Computed values

Formula	System	Method	Remark	Result
SiH3(NMe2) adsorbed on GaAs(100)-(2×2), ending in As dimers with one H each	associative (non-dissociative) adsorption at 0.78 nm⁻²	rev-vdW-DF2//r²SCAN+rVV10	not checked against measurements	binding energy to the surface (negative if bound) -0.41 eV
IrCl₃ adsorbed on Ir(111) with an Zn precoverage of 15.5 nm⁻²	1.03 nm² of surface per periodic cell	RPBE//rev-vdW-DF2	the same calculation in rev-vdW-DF2 missed its lab check on clean surfaces; it may split as it lands	ΔE_ads (negative for stable adsorption) -2.27 eV; change in adsorption energy relative to the clean surface (positive = weaker binding) 0.79 eV
Ti(N(CH3)2)2Cl2 adsorbed on Al-terminated Al3Ti(110) precovered with 8.6 Cl per nm²	1.4 nm² cell	rev-vdW-DF2	this method missed its lab check on clean surfaces; the surface itself rearranges; may include a further rebuilding of the surface; the layer is metastable	ΔE_ads (negative for stable adsorption) -0.64 eV
Si₂H₆ adsorbed on fluorinated rutile SnO₂(110) with 4.7 terminal and 4.7 bridging F per nm²	associative (non-dissociative) adsorption at 0.78 nm⁻²	RPBE-D3//r²SCAN+rVV10	not checked against measurements; the gap nearly closes, so it's sensitive to the cell and method; depends on the slab's thickness; at best metastable, as a reacted form is lower in r2SCAN+rVV10	binding energy to the surface (negative if bound) -0.31 eV